DFT results

At the rev-vdW-DF2 level, CH3CH2OH adsorbed on Mo(110) precovered with 2.9 (CH3)3CN per nm² (1.75 nm² cell) shows a net Bader charge on the adsorbate of -0.06 e, a work function change on adsorption of -0.23 eV and a highest harmonic wavenumber of the adsorbate of 3343 cm-1.
At the rev-vdW-DF2 level, RuCp2 adsorbed on Al-terminated RuAl(100) precovered with 16.1 H per nm² (supercell area of 1.61 nm²) shows a net Bader charge on the adsorbate of 0.03 e, a work function change on adsorption of -1.12 eV and a highest harmonic wavenumber of the adsorbate of 3159 cm-1.
At the rev-vdW-DF2 level, OH(ads) on Si-terminated t-WSi2(112) (O precoverage = 14.5 nm⁻²) (supercell area of 1.24 nm²) (remark: the surface itself rearranges; the layer rearranges into a higher form than its reference, and a lower one may exist; the layer has a lower arrangement that the search missed; may include a further rebuilding of the surface) shows a net Bader charge on the adsorbate of -0.79 e, a work function change on adsorption of -0.11 eV and a highest harmonic wavenumber of the adsorbate of 3716 cm-1.
At the rev-vdW-DF2 level, adsorbed CH3CHCH2NCH3 on θ-CuAl2(101) with mixed Al/Cu termination (remark: the surface itself rearranges) shows a net Bader charge on the adsorbate of -1.35 e, a work function change on adsorption (one adsorbate per 1.41 nm²) of -0.39 eV and a highest harmonic wavenumber of the adsorbate of 2987 cm-1.